DFT results

Calculations on a neutral Te vacancy (next to 3 Sb) in a sheet of SbInSeTe2 (35-atom cell) with PBEsol (remark: doubtful) yield a CBM depth below vacuum of 4.43 eV.

Calculations on a two-dimensional (2D) nanosheet of 1T-SnSe₂ (1 monolayer) with PBE+D3(BJ) yield a CBM depth below vacuum of 5.20 eV. Experiment gives SnSe2 (P-3m1) an electron affinity of 5.18 eV (n-type).

Calculations on a (001) slab of m-ZrO₂ (5.2 Å slab) with PBE yield a CBM depth below vacuum of 3.01 eV. When ZrO2 (phase not stated) is measured, the electron affinity is 2.07 eV.

Calculations on a (001) slab of rock-salt MgO (10.5 Å slab) with r2SCAN yield a CBM depth below vacuum of 1.15 eV. When MgO (Fm-3m) is measured, the electron affinity is 0.85 eV.

Calculations on a (111) slab of antifluorite K₂S (12.7 Å slab) with LDA yield a CBM depth below vacuum of 1.45 eV.

With HSE06@PBE, we obtain for a two-dimensional (2D) nanosheet of As₄P₃Br₃ (Cm, #8) (2 layers thick) (remark: doubtful) a CBM depth below vacuum of 4.35 eV.

Calculations on a sheet of Bi4S3Te3 (C2/m) (2 layers) with r2SCAN+D4 yield a CBM depth below vacuum of 4.72 eV.

Calculations on a (101̄0) slab of hexagonal CdTe (16.2 Å slab) with PBE yield a CBM depth below vacuum of 4.23 eV. Experiment gives CdTe (cubic, F-43m) an electron affinity of 4.28 eV.

With HSE06, we obtain for a (110) slab of ordered Ge₀.₅Si₀.₅O₂ (C222₁, #20) (15.2 Å slab) a CBM depth below vacuum of 3.78 eV.

Calculations on a (112̄0) slab of ordered Cd₀.₅Zn₀.₅S (P3m1, #156) (7.9 Å slab) with WC yield a CBM depth below vacuum of 3.74 eV.

Calculations on a sheet of WSSe (Cm) (1 layer) with rev-vdW-DF2 yield a CBM depth below vacuum of 3.80 eV.

With HSE06, we obtain for a (112̄0) slab of RbLaS₂ (R3̄m, #166) (8.5 Å slab) a CBM depth below vacuum of 1.44 eV.

Calculations on a (010) slab of RbAuBr₃ (C2/m, #12) (7.5 Å slab) with PBEsol+D3 yield a CBM depth below vacuum of 5.26 eV.

With SCAN, we obtain for a two-dimensional (2D) nanosheet of ordered AlTe₀.₂₅Se₀.₃₇₅S₀.₃₇₅ (Cm, #8) (1 monolayer) (remark: doubtful) a CBM depth below vacuum of 3.76 eV.

With PBE, we obtain for a (110) slab of AlSb (F4̄3m, #216) (10.9 Å slab) a CBM depth below vacuum of 4.06 eV. In experiments on it, the electron affinity is 3.65 eV (single crystal, (110) face, photoelectric threshold minus gap).

Calculations on the (110) surface of chalcopyrite AgGaS2 (I-42d) (8.2 Å film) with r2SCAN yield a CBM depth below vacuum of 4.05 eV.